Calculated properties

With LDA, we obtain for intermetallic ZrTi₂Re₈Al [P3m1] (remark: doubtful: it includes the strain energy of another functional's geometry) an energy of mixing from Ti3Re8Al and Zr3Re8Al in the P3m1 structure of -3.448 meV/atom.